Calculations on SiIOC(CH$_{3}$)(CHC(CH$_{3}$)(O))* → acac* + SiI* on the Si-terminated (011) surface of MnP-type RhSi (b < a < c) (acac: acetylacetonate) with optB88-vdW//rev-vdW-DF2 (remark: not checked against measurements) yield a reaction energy with each species adsorbed separately of 1.07 eV.
With r2SCAN+rVV10//rev-vdW-DF2, we obtain for CHCHCHCCHO(ads) → CCHCHCCHO(ads) + H(ads) on the Ir(111) surface (remark: not checked against measurements) a reaction energy with each species adsorbed separately of -0.08 eV.
Calculations on the reaction O-H* + CoCp(CO)2 → O-Co(CO)2* + CpH (CoCp(CO)2 = dicarbonyl(cyclopentadienyl)cobalt) on methylated amorphous SiO$_{2}$ as a model for SiOCH, with 2.8 Si–CH$_{3}$ nm⁻² and 1.4 OH nm⁻² (cell footprint 1.45 nm²) with optB88-vdW//r2SCAN+rVV10 (remark: not checked against measurements; a structure isn't fully relaxed; one patch of a glass that a learned potential made; the slab may have a lower form) yield an overall energy change of reaction from isolated reactants to isolated products of 1.27 eV and a by-product desorption energy of 0.83 eV.
With r2SCAN+rVV10, we obtain for the reaction Mo(NtBu)2(NMe2)2 → Mo(NtBu)2(NMe2)* + NMe2* (Mo(NtBu)2(NMe2)2 = bis(tert-butylimido)bis(dimethylamido)molybdenum) at a full inhibitor layer of acetic acid (bound by AcOH → C2H3O2* + ½ H2; 5.6 per nm²) on pristine (100) surface of TiN (cell footprint 1.78 nm²) (remark: not checked against measurements; a surface atom is drawn up, over an unknown barrier; the inhibitors move aside, over an unknown barrier) a ΔE$_{rxn}$ (separated reactants → adsorbed products) of 2.75 eV.